Crystal; Space group; System; Method; Energy of a vacancy of the most electronegative element with the RPA's correction [eV]
Sc3Ti2N4; C2/m; neutral N vacancy; r2SCAN with the RPA's correction; 4.33